Calculated properties

When a free-standing HfO2 slab (parent phase: polar orthorhombic Pca21, orientation: (100), cation layers: 6) (polar along c, each face carrying 3 H2O per 25 Å² surface cell) is calculated with one-shot HSE06 on r²SCAN+rVV10 orbitals and geometries (remark: not checked against measurements; some molecules are loosely bound and turn easily; sensitive to the arrangement of H; the k-mesh can miss a band edge), the ionization energy of the surface with the higher vacuum level is 7.33 eV, the ionization energy of the surface with the lower vacuum level is 7.29 eV, the electron affinity (E_vac − EC), higher-E_vac face is 1.03 eV, the χ (surface with lower E_vac) is 0.99 eV and the theoretical energy gap (counting any surface states) is 6.30 eV.
When a slab model of the monoclinic ZrO2 (110) surface (P21/c, free-standing, 8 cation layers) (O → NH substitution, 1 per 39 Å² on each side) is calculated with r²SCAN+rVV10 (remark: not checked against measurements; sensitive to the arrangement of H; the k-mesh can miss a band edge), the ionisation energy I (mean of top and bottom faces) is 5.45 eV, the electron affinity referenced to the mean vacuum level of the two surfaces is 1.55 eV and the theoretical energy gap (counting any surface states) is 3.90 eV.
When a free-standing (110) film of 6 cation layers cut from tetragonal (P42/nmc) Hf0.5Zr0.5O2 (indexed on a 3.6 × 3.6 × 5.2 Å cell, Hf and Zr in alternate planes, with 2 × (O added as a peroxide) on each face per 26 Å² cell) is calculated with one-shot HSE06 on r²SCAN+rVV10 orbitals and geometries (remark: this method missed its lab check; it may have no barrier to the lower form; only metastable; the k-mesh can miss a band edge), the IE from the bulk valence band edge (two-face mean) is 10.29 eV.